A neutral niobium antisite on the tantalum site in InNbTa (I4mm) (27-atom supercell, referenced to the pure elements) was studied in HSE06 (remark: doubtful: it includes the strain energy of another functional's geometry), where its E_form equals -0.2 eV.